DFT results

| compound | system | theory | result |
|---|---|---|---|
| Ca/Zr co-substituted wurtzite GaN with cation-site fractions of 16.7% Ca and 16.7% Zr | (0001) film, biaxial strain ε = 0%, one quasi-random cation arrangement in a Ga$_{32}$Ca$_8$Zr$_8$N$_{48}$ cell | r²SCAN+rVV10 | average Bader charge of Ga 1.63 e; average Bader charge of Ca 1.45 e; average Bader charge of Zr 2.27 e; average Bader charge of N -1.70 e |
| rock salt-type GaN:Zn,Sn (25% Zn, 25% Sn, relative to all cations) | fully relaxed, single Ga$_{24}$Zn$_{12}$Sn$_{12}$N$_{48}$ SQS | r²SCAN+rVV10 | average Bader charge of Ga 1.71 e; average Bader charge of Sn 2.20 e; average Bader charge of Zn 1.19 e; average Bader charge of N -1.70 e |